Calculated properties

When Fe$_2$CoNi$_3$ (space group #123) is calculated with DFT (r2SCAN), the magnetization M is 1.62 μB per atom.

We ran DFT (PBEsol) on CuHf$_3$S$_6$ (space group #157) and found that its magnetization M is 0.00 μB per atom.

We ran r2SCAN+rVV10 on Cu$_3$TaTe$_4$ (space group #156) (remark: the magnetic order is undecided) and found that its magnetization M is 0.06 μB per atom.

When Ti3MnSb2 (space group P4/nmm) is calculated with DFT (r2SCAN), the magnetization M is 0.00 μB per atom.

When Ba$_2$ZnSe$_3$ (space group #62) is calculated with r2SCAN+rVV10, the magnetization M is 0.00 μB per atom.

When NiTi(BO$_3$)$_2$ (space group #148) is calculated with r2SCANh, the magnetization M is 0.00 μB per atom.

We ran r2SCAN+rVV10 on Ge$_4$Se$_3$S (space group #160) and found that its magnetization M is 0.00 μB per atom.

We ran DFT (r2SCAN) on RhSiP (space group Pmn21) and found that its magnetization M is 0.00 μB per atom.

When Ag$_{16}$BiTa$_{15}$O$_{48}$ (space group #148) is calculated with r2SCANh, the magnetization M is 0.00 μB per atom.

When GaAl$_4$P$_5$ (space group #36) is calculated with r2SCAN+rVV10, the magnetization M is 0.00 μB per atom.

We ran r2SCAN+U on Mg$_8$CdMo$_{15}$O$_{32}$ (space group #8) and found that its magnetization M is 0.00 μB per atom.

We ran DFT (r2SCAN) on Cu$_8$ZnSi (space group #139) and found that its magnetization M is 0.00 μB per atom.

We ran DFT (r2SCAN) on Sc$_2$MgCu$_2$ (space group #127) and found that its magnetization M is 0.00 μB per atom.

When Sr$_4$Sb$_6$O$_{19}$ (space group #197) is calculated with r2SCAN+rVV10, the magnetization M is 0.00 μB per atom.

When Sr4Ga6O13 (space group I-43m) is calculated with DFT (PBEsol), the magnetization M is 0.00 μB per atom.

We ran r2SCAN+rVV10 on NaTa$_6$Ni$_{30}$Cu$_6$Te$_6$ (space group #65) and found that its magnetization M is 0.00 μB per atom.

We ran r2SCAN+U on Ba5Fe5In2(SO4)12 (space group P-1) (remark: the magnetic order is undecided) and found that its magnetization M is 0.06 μB per atom.

When V$_4$C$_3$ (space group #65) is calculated with DFT (r2SCAN), the magnetization M is 0.00 μB per atom.

When sphene (CaTiSiO$_5$) (space group #15) is calculated with hybrid DFT (HSE06), the magnetization M is 0.00 μB per atom.

When ZrTaPd6 (space group P63/mmc) is calculated with DFT (r2SCAN), the magnetization M is 0.00 μB per atom.

We ran r2SCAN+rVV10 on Al$_{17}$O$_{21}$N$_3$ (space group #8) and found that its magnetization M is 0.00 μB per atom.

We ran DFT (r2SCAN) on Zr$_{36}$Cd$_{18}$N$_{19}$ (space group #38) and found that its magnetization M is 0.00 μB per atom.

When CsB$_4$O$_6$ (space group #14) is calculated with DFT (r2SCAN), the magnetization M is 0.00 μB per atom.

When TiO(CO$_3$) (space group #19) is calculated with DFT (r2SCAN), the magnetization M is 0.00 μB per atom.